Calculated properties

r2SCAN + SOC run on Li3NbO4 (No. 31), mobile holes (h⁺) (remark: The holes are so heavy that they may hop rather than move in bands, which the calculation assumes) finished: Seebeck coefficient α for a doping density of 1e+18/cm³ at 900 K = 932 μV/K, Seebeck coefficient α for a doping density of 1e+19/cm³ at 900 K = 734 μV/K, Seebeck coefficient α for a doping density of 1e+20/cm³ at 900 K = 535 μV/K, Seebeck coefficient α for a doping density of 1e+21/cm³ at 900 K = 338 μV/K